Calculated properties

With optB88-vdW//PBE0-D3(BJ), we obtain for the gas-phase reaction H2O2 → 2 OH (remark: not checked against measurements) a ΔH_rxn at 298 K of 229.0 kJ mol⁻¹. With r2SCAN+rVV10//PBE0-D3(BJ), we obtain for the gas-phase reaction Al(EtCp)I2 → AlI2 + EtCp (remark: not checked against measurements) a ΔH_rxn at 298 K of 300.4 kJ mol⁻¹. Calculations on the gas-phase oxidative addition Rh(EtCp)(CO) + NH3 → RhH(EtCp)(NH2)(CO) with ωB97M-V//ωB97X-D3(BJ) (remark: this method missed its lab check on transition metals' reaction enthalpies) yield a heat of reaction ΔH at 298 K of -48.5 kJ mol⁻¹, a ΔrG(100 °C, 1 bar) of 11.1 kJ mol⁻¹, a ΔrG(200 °C, 1 bar) of 27.2 kJ mol⁻¹, a ΔrG(300 °C, 1 bar) of 43.2 kJ mol⁻¹ and a ΔrG(400 °C, 1 bar) of 59.0 kJ mol⁻¹. Calculations on the gas-phase reaction RuBr3 + SiH4 → RuHBr2 + SiH3Br with CCSD(T)//PBE0-D3(BJ) (remark: not checked against measurements; the program warned about an electronic state) yield a heat of reaction at 298 K (ΔH, negative if exothermic) of -57.6 kJ mol⁻¹. With PBE0-D3(BJ), we obtain for the gas-phase reaction CH2CCHC(CH2)OH → CH2CCCCH2 + H2O (remark: not checked against measurements) a ΔH_rxn at 298 K of 144.3 kJ mol⁻¹ and an entropy change of the reaction at 298 K and 1 bar of 152 J/(mol K). With CCSD(T)//PBE0-D3(BJ), we obtain for the gas-phase reaction Pt(MeCp)Me3 + H2O → Pt(MeCp)Me2(OH) + CH4 (remark: not checked against measurements) a heat of reaction at 298 K (ΔH, negative if exothermic) of 34.4 kJ mol⁻¹. With PBE0-D3(BJ)//ωB97X-D3(BJ), we obtain for the gas-phase protolysis CoCp2 + N2H4 → Co(NH2NH)Cp + CpH (remark: the same calculation in ωB97M-V missed its lab check on transition metals' reaction enthalpies) a heat of reaction ΔH at 298 K of 97.0 kJ mol⁻¹. Calculations on the gas-phase reaction Lu(OiPr)3 → Lu(OH)(OiPr)2 + propene with ωB97M-V//PBE0-D3(BJ) (remark: not checked against measurements) yield a heat of reaction at 298 K (ΔH, negative if exothermic) of 61.9 kJ mol⁻¹, a reaction free energy at 298 K and 1 bar of 8 kJ mol⁻¹, a reaction free energy at 500 K and 1 bar of -31 kJ mol⁻¹ and a reaction free energy at 700 K and 1 bar of -70 kJ mol⁻¹.